Simulation summary

Formula & Space group & Case & Functional & Remark & Result \\
\hline
Co2Hf3Zn3 & P-62m, No. 189 & (10-10) facet, 5.8 Å thick film & HSE06 & - & density of electronic states g(E) within roughly 0.2 eV on either side of the Fermi level 0.512 states/eV per atom \\
Ta2VPd9 & P4/mmm & neutral Pd-on-Ta antisite, 24-atom cell, from the pure elements & r²SCAN & not the ground state; doubtful: it includes the strain energy of another functional's geometry & E_f 0.15 eV \\
GeSe3Sn & P21/c, No. 14 & - & r²SCAN+rVV10 & - & a 7.494 angstrom; length of lattice vector b 10.45 angstrom; lattice constant c 7.276 angstrom; density 5.171 g/cm3; mean distance to the closest neighbouring atom 2.444 angstrom; ∠(a, c) of the conventional cell 105.0 deg \\
AgTe6Ti3 & R-3, No. 148 & (11-20) facet, 9.8 Å thick film & HSEsol & - & density of electronic states g(E) within roughly 0.2 eV on either side of the Fermi level 0.281 states/eV per atom \\
ordered In0.6Al0.4P0.2Sb0.8 & R3m, No. 160 & - & r²SCAN & - & heat of formation -0.26 eV/atom \\
W3Si4 & I4/mmm & - & PET-MAD-S 1.6 (machine-learned potential) & - & bulk modulus B0 218 GPa \\
Ni7Si & Fm-3m, No. 225 & neutral vacant Si site, 32-atom simulation cell & PBEsol & doubtful & total spin magnetic moment of the cell 11.63 Bohr magnetons \\
monoclinic CaGe2O5 & - & Ni replacing Ge (6-fold site), 1/8 substitution & HSE06 & - & calculated widest DOS gap near the Fermi level EF 2.437 eV; calculated electronic gap between occupied and empty levels 2.437 eV \\
Ge2SSe2Sn & P3m1, No. 156 & neutral Sn on the S site (next to 3 Ge and 3 Sn), 36-atom simulation cell & PBEsol & doubtful: it relaxed to a cell whose proportions differ from the given one's by over 8% & calculated electronic gap between occupied and empty levels 0.000 eV \\
Co2Sn3 & P63/mmc, No. 194 & - & r²SCAN & - & density of electronic states g(E) within roughly 0.4 eV on either side of the Fermi level 0.787 states/eV per atom \\
BaSr2Ca4 & P3m1 & (11-20) surface, 4.0 Å film & r²SCAN & - & calculated band gap 0.00 eV \\
Be2Ru & P63/mmc, No. 194 & neutral Ru on the Be site (site 1 of 2), 36-atom simulation cell & r²SCAN & - & density of electronic states g(E) within roughly 0.4 eV on either side of the Fermi level 0.619 states/eV per atom \\
CaClNSr & R3m, No. 160 & (11-20) facet, 11.2 Å thick film & HSE06 & - & mean distance to the closest neighbouring atom 2.478 angstrom; film thickness t from the outermost nuclear positions 9.852 angstrom; minimum interatomic distance 2.252 angstrom \\
potassium nitrite (KNO2) & P21/c, No. 14 & (010) facet, 4.8 Å thick film & HSEsol & - & calculated band gap 4.70 eV \\
AsPRh & P21, No. 4 & - & HSE06 & doubtful & mh* (harmonic average over directions) 0.433 m₀ \\
CoMoTiV & P4mm, No. 99 & Al replacing Co, 1/8 substitution & r²SCAN & - & a 3.065 angstrom; lattice constant c 5.986 angstrom; ⟨dNN⟩ (dopant site, 14-fold coordination) 2.820 angstrom; per-atom volume change ΔV/V0 2.669 % \\
MnCoPt2Ni2 & P2/m & (001) surface, 6.3 Å film & HSE06 & - & density of electronic states g(E) within roughly 0.2 eV on either side of the Fermi level 0.263 states/eV per atom; spin polarization near EF -14.06 %; maximum spin magnetic moment on a single atom 3.999 Bohr magnetons \\
ScHf5Si4 & P4/m & neutral Si vacancy, 40-atom cell, from the pure elements & PBEsol & - & E_f 3.53 eV \\
Hf3PdRu2 & P4/mmm, No. 123 & (110) facet, 9.0 Å thick film & r²SCAN & - & calculated band gap 0.00 eV \\
ordered CsRhSe0.5S1.5 & Cm, No. 8 & - & MACE-MPA-0 (machine-learned potential) & - & heat of formation -0.65 eV/atom \\
Mg3Y3Ir2Zn & P31m & La substituting for Y, 1 in 9 & BEEF-vdW & - & ΔE_sub 0.10 eV \\
As2Cr3Hf3P & P-6, No. 174 & - & r²SCAN+rVV10 & - & heat of formation -0.69 eV/atom \\
Sr2WO5 & C2 & - & LAK & doubtful: it includes the strain energy of another functional's geometry & heat of formation -2.94 eV/atom \\
CaRh2Si2 & I4/mmm, No. 139 & - & rVV10 & - & density of electronic states g(E) within roughly 0.2 eV on either side of the Fermi level 0.340 states/eV per atom \\